Calculated properties

Within DFT-PBE, GeSn3O8 in No. 12 is found to have a mean bond length between the Sn site and its 6 nearest neighbours of 2.085 Å.
Within DFT-PBEsol, Ti5Ge3 in No. 193 (+2% biaxial strain in the (0001) plane, other dimensions held) is found to have an average DOS within approximately ±0.4 eV of the Fermi level of 0.746 states/eV per atom, an E_strained − E_unstrained of 12.71 meV per atom and a half-trace of the in-plane stress tensor (compression negative) of 7.151 GPa.
In4Sb3P in No. 215 was studied in DFT (LDA) (remark: without LO-TO splitting), where its maximum zone-center phonon frequency (no LO-TO splitting) equals 283 cm⁻¹.
Within DFT-PBEsol, Sr2H2ClBr in No. 99 is found to have a compression modulus of 40 GPa.